Simulation summary

compound  space group  case  functional  remark  result
hydrogen interstitial (H_i) in a-InGaZnO4 quenched at a rate of 270 K/ps  -  charge 0, with H bonded to Zn at 1.68 Å, Zn at 1.70 Å, and 2.40 Å from the nearest O  DFT-r2SCAN  a learned potential made the glass  Bader charge of the hydrogen atom -0.25 e
interstitial H in amorphous Ga2O3  -  charge 0, with H bonded to Ga at 1.77 Å, Ga at 1.94 Å, and 1.54 Å from the nearest O  DFT-r2SCAN  a learned potential made the glass  Bader charge of the hydrogen atom -0.07 e
tantalum (Ta)  Im-3m  diffusion of interstitial H, at the highest saddle for diffusion in three dimensions, H next to 5 Ta  DFT-r2SCAN  -  net Bader charge of hydrogen -0.69 e; H Bader volume 4.4 Å3
O vacancy filled by one H in amorphous In-Ga-Zn oxide, In:Ga:Zn atomic ratio 1:3:2  -  charge 0, with H bonded to Ga at 1.67 Å, Zn at 1.75 Å, and 2.79 Å from the nearest O  DFT-r2SCAN  a learned potential made the glass  Bader charge of the hydrogen atom -0.45 e
vanadium (V)  Im-3m  H–vacancy complex, H next to 5 V  DFT-r2SCAN  run without spin, though r2SCAN would give the crystal moments  net Bader charge of hydrogen -0.61 e; H Bader volume 5.4 Å3
V_O filled by one H in amorphous In-Zn-O, In:Zn = 1:3  -  charge 0, with H bonded to Zn at 1.61 Å, Zn at 1.66 Å, and 2.56 Å from the nearest O  DFT-r2SCAN  a learned potential made the glass  Bader charge of the hydrogen atom -0.41 e
Ni2Al3  P-3m1  H trapped at a vacancy of Al, the lowest of the inequivalent Al sites, H next to 1 Ni  DFT-r2SCAN  -  net Bader charge of hydrogen -0.37 e; H Bader volume 6.8 Å3
O vacancy filled by one H in amorphous In-Ga-Zn oxide, In:Ga:Zn atomic ratio 1:3:6  -  charge 0, with H bonded to Zn at 1.82 Å, Ga at 1.85 Å, In at 2.05 Å, and 2.44 Å from the nearest O  DFT-r2SCAN  a learned potential made the glass  Bader charge of the hydrogen atom -0.49 e
titanium disilicide (TiSi2)  Cmcm  bound H–vacancy pair, with the vacancy on the Ti site,, H next to 2 Si and 2 Ti  DFT-r2SCAN  -  net Bader charge of hydrogen -0.53 e; H Bader volume 5.0 Å3
one additional H atom incorporated in an amorphous WSi2 matrix  -  in one cell, at the most stable site, with nearby atoms W 1.84, W 1.92, Si 2.27 Å away  DFT-r2SCAN  a learned potential made the glass  QTAIM charge on H -0.36 e; approximate partial atomic volume of hydrogen 2.3 Å3; greatest distance moved by a host atom (one of the silicon atoms) 0.12 Å
H at an interstitial site in amorphous Ga-Zn oxide (Ga:Zn = 1:5 at. ratio)  -  charge 0, with H bonded to Zn at 1.73 Å, Zn at 1.79 Å, and 2.27 Å from the nearest O  DFT-r2SCAN  a learned potential made the glass  Bader charge of the hydrogen atom -0.24 e
one additional H atom incorporated in an amorphous Pd80Si20 matrix  -  in one cell, at the highest saddle of the easiest endless path, with nearby atoms Pd 1.70, Pd 1.70, Pd 1.70 Å away  DFT-r2SCAN  a learned potential made the glass  QTAIM charge on H -0.07 e; approximate partial atomic volume of hydrogen 4.7 Å3; greatest distance moved by a host atom (one of the palladium atoms) 0.12 Å
hydrogen interstitial (H_i) in a-In-Ga-Zn-O with In:Ga:Zn = 1:1:2  -  charge 0, with H bonded to Zn at 1.67 Å, Zn at 1.71 Å, and 2.35 Å from the nearest O  DFT-r2SCAN  a learned potential made the glass  Bader charge of the hydrogen atom -0.24 e
hydrogen interstitial (H_i) in a-In-Ga-Zn-O with In:Ga:Zn = 2:1:3  -  charge 0, with H bonded to Zn at 1.83 Å, Zn at 1.88 Å, and 2.20 Å from the nearest O  DFT-r2SCAN  a learned potential made the glass  Bader charge of the hydrogen atom -0.12 e
iridium (Ir)  Fm-3m  H in an interstitial position (H_i), 108-site supercell  DFT-r2SCAN  -  net Bader charge of hydrogen 0.01 e; nearest H–Ir separation 1.93 Å; CN(H) 6; relaxation volume ΔV_rel 2.6 Å3; hydrostatic component of the elastic dipole, Tr(P)/3 6.1 eV
H at an interstitial site in amorphous Ga-Zn oxide (Ga:Zn = 1:1 at. ratio)  -  charge 0, with H bonded to Zn at 1.79 Å, Zn at 1.90 Å, Zn at 2.21 Å, and 2.42 Å from the nearest O  DFT-r2SCAN  a learned potential made the glass  Bader charge of the hydrogen atom -0.22 e